Simulation summary

Formula & Space group & Functional & Result \\
\hline
tetragonal SrZn$_{2}$GaSi & #107 & DFT-r2SCAN & density of states at the Fermi level 0.23 per eV per atom \\
monoclinic La$_{6}$BiSb$_{3}$As$_{2}$ & #12 & r2SCAN+rVV10 & bandgap calculated with spin–orbit coupling (SOC) 0.00 eV \\
Sc7In3N2 & Cmmm & DFT-r2SCAN & R(450 nm) 49 %; R(550 nm) 47 %; R(633 nm) 49 %; R(650 nm) 49 % \\
triclinic Li$_{2}$AgUBr$_{8}$ & #2 & DFT-HSE06 & calculated smallest direct gap 1.86 eV \\
Sr2PtZn4Ga3 & P-4m2 & DFT-r2SCAN & imaginary part of the interband dielectric function at 0.5 eV 68; imaginary part of the interband dielectric function at 0.75 eV 54; imaginary part of the interband dielectric function at 1 eV 30; imaginary part of the interband dielectric function at 1.25 eV 30; imaginary part of the interband dielectric function at 1.5 eV 22; imaginary part of the interband dielectric function at 2 eV 18 \\
cubic LaNi$_{4}$Zn & #216 & DFT-r2SCAN & imaginary part of the interband dielectric function at 3 eV 11; imaginary part of the interband dielectric function at 5 eV 11 \\
tetragonal La$_{2}$Ni$_{3}$RhGa$_{4}$ & #115 & DFT-r2SCAN & G 34.6 GPa; elastic modulus (E) 94.0 GPa; Poisson's coefficient ν 0.36; D$_{calc}$ 7.88 g/cm³; bulk modulus of elasticity 112 GPa; universal elastic anisotropy index 0.56 \\
Ni7In2GaAs2 & C2/m & DFT-r2SCAN & volume 14.5 Å^3/atom \\
Eu2TiSbO7 & Ima2 & DFT-r2SCAN & magnitude of the spin contribution to the europium magnetic moment in the presence of SOC 6.25 Bohr magnetons; total spin magnetic moment with spin-orbit coupling 12.95 μB per formula unit \\
trigonal SrScPuO$_{6}$ & #163 & r2SCAN+U & spontaneous magnetization 0.085 T \\
tetragonal BaPdAuAl$_{2}$ & #129 & DFT-r2SCAN & Fermi-level DOS projected onto Ba 5d orbitals (per eV per Ba atom) 0.51; Fermi-level DOS projected onto Pd 4d orbitals (per eV per Pd atom) 0.18; Fermi-level DOS projected onto Au 5d orbitals (per eV per Au atom) 0.081; Fermi-level DOS projected onto Al 3p orbitals (per eV per Al atom) 0.54 \\
hexagonal Zr$_{6}$InSb$_{2}$ & #189 & DFT-r2SCAN & width of the hyperbolic region 0.00 eV; mean imaginary part of the interband dielectric function from 800 to 2500 nm 33 \\
orthorhombic SrAuScTe$_{3}$ & #63 & r2SCAN+rVV10 shifted to the HSE06 gap & calculated onset–gap separation (E$_{onset}$ − E$_{gap}$) 0.22 eV; direct absorption onset at α = 10 μm⁻¹ 2.08 eV; coefficient of direct absorption for 589 nm light 11 per μm; ideal solar cell efficiency η (thickness L = 0.5 μm, direct absorption) 23.5 % \\
tetragonal K$_{2}$Mg$_{2}$InCl$_{7}$ & #139 & r2SCAN+rVV10 shifted to the HSE06 gap & n$_{∞}$ 1.76; ε$_{inf}$ 3.10; n at 589 nm 1.80; double refraction at long wavelengths 0.005; double refraction for 589 nm light 0.007; Abbe coefficient 30 \\
orthorhombic CaCu$_{10}$Ag & #47 & DFT-r2SCAN & Fermi-level DOS projected onto Ca 3d orbitals (per eV per Ca atom) 0.26; Fermi-level DOS projected onto Cu 3d orbitals (per eV per Cu atom) 0.088; Fermi-level DOS projected onto Ag 4d orbitals (per eV per Ag atom) 0.025 \\
orthorhombic PbNiPdO$_{4}$ & #74 & DFT-HSE06 & calculated E$_{g}$ 0.90 eV \\